Computed values

hybrid DFT (HSE06) predicts that Ta5Fe (P4/mmm) has a net magnetization of 0.1 Bohr magnetons per atom.
hybrid DFT (HSE06) gives Ti4CrN5 (I4/mmm) (remark: not the ground state) a net magnetization of 0.2 Bohr magnetons per atom.
HISS gives FeTi2O5 (Cmcm) a net magnetization of 0.5 Bohr magnetons per atom.
mBEEF gives Ni3AlAg2Cu9 (Cm) a net magnetization of 0.1 Bohr magnetons per atom.
r2SCAN+rVV10 gives Fe2Co3Ga (P-3m1) a net magnetization of 1.7 Bohr magnetons per atom.
r2SCAN+D3(BJ) gives the (100) surface of Cs4RhO4 (I4/m) (8.6 Å film) (remark: not the ground state) a net magnetization of 0.3 Bohr magnetons per atom.
hybrid DFT (HSE06) predicts that the (0001) facet of Ni3Al (P6_3/mmc) (d_slab = 8.1 Å) (remark: doubtful: the cells may be in different spin or electronic states, so their differences needn't come from the stated change) has a net magnetization of 0.4 Bohr magnetons per atom.
DFT (r2SCAN) predicts that the (11-20) surface of La2ZnCrO6 (R-3) (11.1 Å film) has a net magnetization of 0.2 Bohr magnetons per atom.